First-principles data

At the r²SCAN level, CrZn4 [I4/m, tetragonal] shows a reflectance (450 nm) of 59 %, a reflectance (550 nm) of 62 %, a reflectance (633 nm) of 62 % and a reflectance (650 nm) of 63 %.

According to r²SCAN, Sr3Pt2P3 [Cmcm, orthorhombic] has a reflectance (450 nm) of 35 %, a reflectance (550 nm) of 36 %, a reflectance (633 nm) of 33 % and a reflectance (650 nm) of 33 %.

At the r²SCAN level, Mg2IrGe2 [C2/m] shows a reflectance (450 nm) of 46 %, a reflectance (550 nm) of 48 %, a reflectance (633 nm) of 53 % and a reflectance (650 nm) of 53 %.

According to r²SCAN, ScCu2Ga2 [Immm, orthorhombic] has a reflectance (450 nm) of 44 %, a reflectance (550 nm) of 46 %, a reflectance (633 nm) of 53 % and a reflectance (650 nm) of 54 %.

According to r²SCAN, Sr2CaPt4Sb3 [P-4m2, tetragonal] has a reflectance (450 nm) of 38 %, a reflectance (550 nm) of 46 %, a reflectance (633 nm) of 50 % and a reflectance (650 nm) of 50 %.

At the r²SCAN level, CaNb6Sn6 [P6/mmm, hexagonal] shows a reflectance (450 nm) of 45 %, a reflectance (550 nm) of 46 %, a reflectance (633 nm) of 51 % and a reflectance (650 nm) of 52 %.

At the r²SCAN level, Nb7B6C3 [Cmmm, orthorhombic] shows a reflectance (450 nm) of 59 %, a reflectance (550 nm) of 62 %, a reflectance (633 nm) of 57 % and a reflectance (650 nm) of 57 %.

According to r²SCAN, Ni8SiB2 [C2/m, monoclinic] has a reflectance (450 nm) of 51 %, a reflectance (550 nm) of 56 %, a reflectance (633 nm) of 61 % and a reflectance (650 nm) of 62 %.

According to r²SCAN, ScNiSn2 [Cmcm, orthorhombic] has a reflectance (450 nm) of 54 %, a reflectance (550 nm) of 52 %, a reflectance (633 nm) of 52 % and a reflectance (650 nm) of 53 %.

At the r²SCAN level, V2RuIr5 [Amm2] shows a reflectance (450 nm) of 71 %, a reflectance (550 nm) of 66 %, a reflectance (633 nm) of 64 % and a reflectance (650 nm) of 63 %.

At the r²SCAN+rVV10 level, ordered LaSb0.25As0.75 [Pmmm, orthorhombic] shows a reflectance (450 nm) of 35 %, a reflectance (550 nm) of 32 %, a reflectance (633 nm) of 34 % and a reflectance (650 nm) of 34 %.

At the r²SCAN level, Pd3PtAu2 [P4/mmm] shows a reflectance (450 nm) of 58 %, a reflectance (550 nm) of 64 %, a reflectance (633 nm) of 68 % and a reflectance (650 nm) of 69 %.

At the r²SCAN level, Y3Zn [Immm] shows a reflectance (450 nm) of 53 %, a reflectance (550 nm) of 50 %, a reflectance (633 nm) of 50 % and a reflectance (650 nm) of 50 %.

According to r²SCAN, Sc6AlBi2 [P-62m, hexagonal] has a reflectance (450 nm) of 40 %, a reflectance (550 nm) of 40 %, a reflectance (633 nm) of 49 % and a reflectance (650 nm) of 50 %.

According to r²SCAN, Ti6Sn2S [P-62m, hexagonal] has a reflectance (450 nm) of 51 %, a reflectance (550 nm) of 49 %, a reflectance (633 nm) of 58 % and a reflectance (650 nm) of 59 %.

At the r²SCAN level, Hf5Sn3S [P63/mcm, hexagonal] shows a reflectance (450 nm) of 46 %, a reflectance (550 nm) of 48 %, a reflectance (633 nm) of 50 % and a reflectance (650 nm) of 49 %.

At the r²SCAN level, LaNi2Zn [Pmmn, orthorhombic] shows a reflectance (450 nm) of 55 %, a reflectance (550 nm) of 58 %, a reflectance (633 nm) of 59 % and a reflectance (650 nm) of 59 %.

According to r²SCAN, Y4RuCu2Zn [R-3m, rhombohedral] has a reflectance (450 nm) of 42 %, a reflectance (550 nm) of 46 %, a reflectance (633 nm) of 50 % and a reflectance (650 nm) of 49 %.

At the r²SCAN level, PrCo2Ge2 [I4/mmm, tetragonal] shows a reflectance (450 nm) of 40 %, a reflectance (550 nm) of 45 %, a reflectance (633 nm) of 44 % and a reflectance (650 nm) of 44 %.

At the r²SCAN level, Ca3Rh2As3 [Cmcm] shows a reflectance (450 nm) of 31 %, a reflectance (550 nm) of 43 %, a reflectance (633 nm) of 47 % and a reflectance (650 nm) of 47 %.

At the r²SCAN+rVV10 level, Ba2MgRh [R3m, rhombohedral] shows a reflectance (450 nm) of 49 %, a reflectance (550 nm) of 49 %, a reflectance (633 nm) of 47 % and a reflectance (650 nm) of 48 %.

According to r²SCAN, Sr3Cu4Sn4 [I-43m, cubic] has a reflectance (450 nm) of 50 %, a reflectance (550 nm) of 55 %, a reflectance (633 nm) of 57 % and a reflectance (650 nm) of 56 %.

According to r²SCAN, ZrIr2Zn [P4/mmm, tetragonal] has a reflectance (450 nm) of 54 %, a reflectance (550 nm) of 56 %, a reflectance (633 nm) of 56 % and a reflectance (650 nm) of 56 %.

According to r²SCAN, Cu4Au3Ga2 [C2/m, monoclinic] has a reflectance (450 nm) of 56 %, a reflectance (550 nm) of 66 %, a reflectance (633 nm) of 72 % and a reflectance (650 nm) of 74 %.